First-principles data

[PET-OMat-S (machine-learned potential)] ZrPdGe in P-6m2: formation energy per atom = -0.82 eV per atom
[SCAN+rVV10] SrMgCdH6 in P312: formation energy per atom = -0.21 eV per atom